Simulation summary

Pt2CoFeB2 [Fmm2, no. 42] by revTPSS -> total magnetic moment per atom 0.62 μ_B/atom